{"compound": "Te₆₃Sb₁₉Si₁₈ glass", "method": "r2SCAN with HSE06's shift", "remark": "a learned potential made the glass", "optical constant n at 1550 nm": 3.681}
{"compound": "Se₅₈Sb₄₂ glass", "method": "r2SCAN with HSE06's shift", "remark": "a learned potential made the glass", "optical constant n at 1550 nm": 3.423}
{"compound": "Se₄₃Te₂₉Ge₂₂Ag₆ glass", "method": "r2SCAN with HSE06's shift", "remark": "a learned potential made the glass", "optical constant n at 1550 nm": 3.273}
{"compound": "amorphous Sb27Ge18Te55", "method": "r2SCAN with HSE06's shift", "remark": "a learned potential made the glass", "optical constant n at 1550 nm": 5.083}
{"compound": "Se₄₁Sb₃₅As₂₄ glass", "method": "r2SCAN with HSE06's shift", "remark": "a learned potential made the glass", "optical constant n at 1550 nm": 3.941}
{"compound": "Se₆₆Ge₂₅Si₉ glass", "method": "r2SCAN with HSE06's shift", "remark": "a learned potential made the glass", "optical constant n at 1550 nm": 2.344}
{"compound": "amorphous Si41Te59", "method": "r2SCAN with HSE06's shift", "remark": "a learned potential made the glass", "optical constant n at 1550 nm": 3.051}
{"compound": "Se₃₉Ge₃₇Sb₂₄ glass", "method": "r2SCAN with HSE06's shift", "remark": "a learned potential made the glass", "optical constant n at 1550 nm": 4.432}
{"compound": "Ge₃₈Te₃₅Sb₂₇ glass", "method": "r2SCAN with HSE06's shift", "remark": "a learned potential made the glass", "optical constant n at 1550 nm": 5.328}
{"compound": "Te₄₄Se₄₁Ge₁₅ glass", "method": "r2SCAN with HSE06's shift", "remark": "a learned potential made the glass", "optical constant n at 1550 nm": 3.576}
{"compound": "Se₅₆As₂₂Ga₁₃Ag₉ glass", "method": "r2SCAN with HSE06's shift", "remark": "a learned potential made the glass", "optical constant n at 1550 nm": 2.891}
{"compound": "Se₅₅As₁₈Ge₁₆Te₁₁ glass", "method": "r2SCAN with HSE06's shift", "remark": "a learned potential made the glass", "optical constant n at 1550 nm": 2.831}